Compound, System, Theory, Remark, "Trap energy above the valence band of 1L WS₂, +4/0 transition [eV]"
S_O near the a-HfO₂/monolayer WS₂ interface, "3.0 Å into the amorphous HfO2 from interface 1, at a site bonded to 3 Hf", HISS, one site in one model; includes a wider rearrangement of the stack; not converged with the cell's size; the same calculation in HSE06 missed its lab check, 1.04